Simulation summary

Crystal; Space group; System; Theory; Result
NiFePBr; -; sheet, -0.8% uniaxial strain in its plane, at right angles to a shortest lattice vector; PBEsol; "lattice constant a 3.477 Å; lattice parameter b 3.679 Å; ⟨dNN⟩ 2.193 Å; z_max − z_min of the atomic positions 2.792 Å; minimum first-shell distance around Fe 2.160 Å; maximum first-shell bond length around iron 2.542 Å"
InAlO3; R3c; +0.5% biaxial strain in the (11-20) plane; HSE06@PBE; computed lowest direct band-gap energy E_dir 4.005 eV
Ce3ZrO8; P4/mmm; -; PBE+U; "shear modulus (VRH average) 73.71 GPa; Hill-averaged Young's modulus 196.2 GPa; C11 295.0 GPa; C12 178.7 GPa; C13 104.2 GPa"
Mn3Fe3Ga2; Amm2; -3% biaxial strain in the (010) plane; PBEsol; V/N 12 Å³ per atom